Calculated properties

crystal & functional & remark & segregation energy E_seg with respect to the same type of site at a depth of 5.7 Å (negative if this site is favoured) [eV] \\
\hline
substitutional Ti on one Al site 2.9 Å below the Al-terminated NiAl(100) surface & BEEF-vdW on rescaled rev-vdW-DF2 geometries & the same calculation in rev-vdW-DF2 missed its lab check on pure metals & -0.16 \\